Simulation summary

According to DFT (r2SCAN), K₃OI in Pm-3m, No. 221 has a hole conductivity effective mass (directional harmonic mean) of 1.421 m_0. At the DFT-PBEsol level, In₃GaP₄ in P-43m, No. 215 shows a hole conductivity effective mass (directional harmonic mean) of 0.147 m_0, an isotropic shear modulus μ (Hill approximation) of 36.26 GPa, a Hill-averaged Young's modulus of 92.88 GPa, an ω_max(Γ) of the simulation cell of 327.2 cm⁻¹, a ΔH_mix relative to InP (F-43m) and GaP (F-43m) of 16.00 meV per atom and a Voigt-Reuss-Hill Poisson ratio ν_VRH of 0.281. At the DFT (LDA) level, c-BN ((111)-plane biaxial strain: +1%) shows a hole conductivity effective mass (directional harmonic mean) of 0.524 m_0, a strain-induced change in total energy of 3.348 meV per atom and a direction-averaged in-plane stress σip (positive for tension) of 10.66 GPa. According to DFT (LDA), Li₂AlGaTe₄ in I-4, No. 82 has a hole conductivity effective mass (directional harmonic mean) of 0.368 m_0, an isotropic shear modulus μ (Hill approximation) of 13.28 GPa, a Hill-averaged Young's modulus of 35.10 GPa, an ω_max(Γ) of the simulation cell of 340.9 cm⁻¹, a ΔH_mix relative to LiGaTe₂ (I-42d) and LiAlTe₂ (I-42d) of 0.712 meV per atom and a Voigt-Reuss-Hill Poisson ratio ν_VRH of 0.322. According to DFT-PBE, GaAl2N3 in I4/mmm (-0.75% biaxial strain in the (100) plane) (remark: doubtful) has a hole conductivity effective mass (directional harmonic mean) of 0.743 m_0. Experiment gives InP (F-43m) a hole mass of 0.6 m_e (300 K), a shear modulus of 33 GPa, a Young's modulus of 95 GPa (polycrystal), a C11 of 102.2 GPa (zinc blende, 300 K) and a C12 of 57.6 GPa (cubic ZnS structure). At the DFT-PBEsol level, zinc-blende InP in F-43m shows a hole conductivity effective mass (directional harmonic mean) of 0.111 m_0, an isotropic shear modulus μ (Hill approximation) of 32.29 GPa, a Hill-averaged Young's modulus of 83.47 GPa, an elastic constant C11 of 94.86 GPa and an elastic constant C12 of 53.16 GPa. According to DFT-PBEsol, YScGa2N4 in P4mm (on the lattice of YScIn2N4) (remark: doubtful: the gap is so narrow that the bands may be inverted) has a hole conductivity effective mass (directional harmonic mean) of 0.257 m_0. According to DFT-PBEsol, MgGeN₂ in P3m1, No. 156 ((0001)-plane biaxial strain: -3%) (remark: doubtful) has a hole conductivity effective mass (directional harmonic mean) of 0.570 m_0.